Calculated properties

DFT (PBEsol) predicts that Ga2InAlO6 in Cm, #8 has a volume of 11.2 Å³/atom. DFT (PBE) predicts that the (100) surface of beta-AlGaO3 in C2/m (11.8 Å film) has an electron affinity of 3.85 eV. HSE06@PBE predicts that the (010) face of ZnSiPAs in Cc, #9 (3.9 Å thick layer) has an ionization potential of 6.06 eV. DFT (PBEsol) gives As at the Se position (As(Se)) (site 5 of 6) in TaWSSe3 in Pm, #6 (16.7% As substitution) a density of states within about 0.4 eV of the Fermi level of 0.387 states/eV per atom. r²SCAN+D3(BJ) gives a 2D sheet of MgSn3O4 in I4mm, #107 (1-layer) (remark: doubtful) an ionization potential of 5.64 eV. r2SCAN meta-GGA predicts that ordered Sn0.5Si0.5O2 in Pmmm, #47 has a shear modulus (Hill average) of 125.1 GPa, a Young's modulus (Hill average) of 321.1 GPa, a Poisson's ratio (Hill average) of 0.283, a longitudinal speed of sound in a polycrystal of 8.448 km/s, a transverse speed of sound in a polycrystal of 4.644 km/s and an elastic Debye temperature of 714.0 K. SevenNet-l3i5+D3(BJ) (machine-learned potential) gives Li6CdBr8 in Fm-3m a formation energy of -1.62 eV/atom. DFT (PBEsol) gives In4BiP3 in I4mm, #107 a formation energy of 0.13 eV/atom.